First-principles data

crystal	method	remark	shortest distance to an Au atom at the most stable adsorption site [Å]	perpendicular height over the clean surface's highest atom, in the most favorable site [Å]	Bader charge at the most stable site [e]	absolute Hirshfeld spin moment of the adatom at its most stable site [Bohr magnetons]
single Al atom adsorbed on the Au(111) surface at a biaxial tensile strain of 3%	r²SCAN+rVV10	the adatom is metastable, as it's lower once it enters or rearranges the surface	2.41	1.29	1.63	0.00